Calculated properties

| Crystal | Method | Shortest distance across [Å] | Interface dipole [eV] |
|---|---|---|---|
| Mo<sub>2</sub>N (100) [I4<sub>1</sub>/amd]/AgCuS (010) [Cmcm] interface | r2SCAN+rVV10 | 1.89 | -1.35 |
| HfRu (110) [Pm-3m]/ZnSb<sub>2</sub>O<sub>6</sub> (100) [P4<sub>2</sub>/mnm] interface | r2SCAN+rVV10 | 2.03 | -1.51 |